crystal, space group, case, method, remark, result
the gas-phase dissociative electron attachment e⁻ + Sc(NMe2)3 → Sc(NMe2)2 + NMe2⁻, -, -, ωB97M-V//ωB97X-D3(BJ), not checked against measurements, 0 K thermochemical limit for the reaction 3.29 eV
gaseous IrCp(NH3), -, name: ammine(cyclopentadienyl)iridium, binary-encounter-Bethe (BEB) theory on G0W0 levels//ωB97X-D3(BJ), not checked against measurements, electron-impact total ionization cross section (TICS) at 50 eV 26.5 Å²; electron-impact total ionization cross section (TICS) at 70 eV 27.1 Å²; electron-impact total ionization cross section (TICS) at 100 eV 25.8 Å²; electron-impact total ionization cross section (TICS) at 200 eV 20.0 Å²; electron-impact total ionization cross section (TICS) at 500 eV 11.6 Å²; electron-impact total ionization cross section (TICS) at 1000 eV 6.96 Å²
zinc-blende GaAs, F-43m, "Ga(As)–C(As), in its lowest form at each charge", hybrid DFT (HSE06), the spin is unsure, "hydrostatic strain-induced shift in formation energy for charge state q = +1 at ΔV/V = -1.5%, with EF at the valence band maximum -106 meV; hydrostatic strain-induced shift in formation energy for charge state q = +1 at ΔV/V = +1.5%, with EF at the valence band maximum 92 meV; ΔEf at +2% biaxial strain in the (001) plane, lowest-energy defect orientation, q = +1, EF = E_VBM 200 meV; strain-induced shift in formation energy for the lowest-energy defect orientation, uniaxial stress along [110], -1% strain, q = +1, EF = E_VBM -15 meV; strain-induced shift in formation energy for the lowest-energy defect orientation, uniaxial stress along [110], +1% strain, q = +1, EF = E_VBM 14 meV"
the gas-phase protolysis B(CH3)3 + N2H4 → B(CH3)2(NHNH2) + CH4, -, -, transition-state theory with Eckart tunneling on ωB97M-V//ωB97X-D3(BJ), this method missed its lab check on rates, log10 of the fraction of collisions leading to reaction at 100 °C (high-pressure limit) -17.2; log10 of the fraction of collisions leading to reaction at 200 °C (high-pressure limit) -14.8; log10 of the fraction of collisions leading to reaction at 300 °C (high-pressure limit) -13.1; log10 of the fraction of collisions leading to reaction at 400 °C (high-pressure limit) -11.9
the gas-phase oxidative addition Mo(EtCp)2 + CH3OH → MoH(CH3O)(EtCp)2, -, -, transition-state theory with Eckart tunneling on PBE0-D3(BJ)//ωB97X-D3(BJ), "the same calculation in ωB97M-V missed its lab check on rates; needs a change of spin, so may be far slower; another path, which needs no crossing of spins, may set the rate; may be far slower at low pressure", log10(k∞/cm³ molecule⁻¹ s⁻¹) at 100 °C on the singlet surface -22.7; log10(k∞/cm³ molecule⁻¹ s⁻¹) at 200 °C on the singlet surface -21.4; log10(k∞/cm³ molecule⁻¹ s⁻¹) at 300 °C on the singlet surface -20.4; log10(k∞/cm³ molecule⁻¹ s⁻¹) at 400 °C on the singlet surface -19.7
beta-Ga2O3, -, "S(O)–Mg(Ga), charge 0, spin 1/2, on the O site with 3 Ga at a mean 1.91 Å and the Ga site with 6 O at a mean 2.00 Å, about C1 symmetry, nucleus: S with 2 Ga at 2.21 to 2.33 Å, 1 O at 2.49 Å and 1 Mg at 2.55 Å, part of the defect and with the most spin", hybrid DFT (HSE06), this charge is never the stable one, ³³S nuclear quadrupole coupling constant -31.0 MHz; quadrupolar asymmetry parameter ηQ 0.47; net spin within the atom's Voronoi cell 0.602 electrons; s-orbital spin population in the atom's PAW sphere 0.020 electrons; p-orbital spin population in the atom's PAW sphere 0.391 electrons; d-orbital spin population in the atom's PAW sphere 0.002 electrons
MoH2Cp2 adsorbed on Mo(321) precovered with 1.8 (Cp) per nm², -, 1.67 nm² cell, rev-vdW-DF2, "this method missed its lab check on clean surfaces; an adsorbate's ring lies on the surface, and has nearly left its metal; an adsorbed state may be short-lived; it may split as it lands", "adsorption energy, with more negative values meaning stronger binding -3.35 eV; adsorption energy difference from the bare surface (positive if weaker) 1.20 eV"
bare monoclinic HfO2(-111), -, "O atom (bonded to C, and to Hf of the surface; O-C 1.17 Å, O-surface Hf 2.41 Å; one of 2 alike) of intact adsorbed W(CO)6, coverage 0.76 per nm²", HSE06 ΔSCF on r2SCAN+rVV10 geometries, "its lab check passed, but had no case like this", BE(O 1s) relative to E_vac of the surface prior to adsorption (single-line experimental calibration) 538.26 eV; XPS chemical shift of O 1s from the substrate component 2.77 eV
the gas-phase reaction GaMe2(SiMe3) → GaMe2 + SiMe3, -, -, a collision-limit estimate on r2SCAN-D4//PBE0-D3(BJ), not checked against measurements, log10 of the upper-bound first-order rate constant (s⁻¹) in the high-pressure limit at 400 °C -2.3
a-In-Ga-O (cation ratio In:Ga = 2:1), -, "O atom (of a hydroxyl; neighbours In at 2.11 Å (which has 6 O), In at 2.14 Å (6 O), In at 2.35 Å (6 O); H at 0.975 Å; 0.97 Å from the defect) at interstitial H (charge -1; as a hydroxyl; nearest metals In at 2.4 Å, In at 2.5 Å, In at 2.5 Å, In at 2.6 Å and Ga at 3.0 Å)", LAK on r2SCAN geometries, "such values missed their lab check; a learned potential made the glass; metals trap two of the electrons, and in HSE06 such forms are almost never as stable as charge +1; includes a lasting rearrangement of the glass", electric quadrupole coupling constant C_Q of the O-17 nucleus -5.66 MHz; ηQ 0.28
a-InGaZnO4, -, "O atom (bonded to 1 In and 3 Zn; 3.23 Å from the defect) at an O vacancy with one H 2.3 Å away (charge -1; as H on metal; the missing O was bonded to 1 In and 2 Ga; the metals nearest to the vacant site are Ga at 1.5 Å, Zn at 1.6 Å, Zn at 2.3 Å, Ga at 2.5 Å and Ga at 3.0 Å)", LAK on r2SCAN geometries, "such values missed their lab check; a learned potential made the glass; metals trap two of the electrons, and in HSE06 such forms are almost never as stable as charge +1", electric quadrupole coupling constant C_Q of the O-17 nucleus -1.77 MHz
TiSi2, Cmcm, point defect Zn(Ti), DFT (r2SCAN), -, partial charge on zinc from Bader analysis 0.44 e; magnetic moment on the Zn atom 0 μB; V_rel 4.5 Å³; shortest Zn-Si interatomic distance 2.44 Å; shortest Zn-Ti interatomic distance 3.11 Å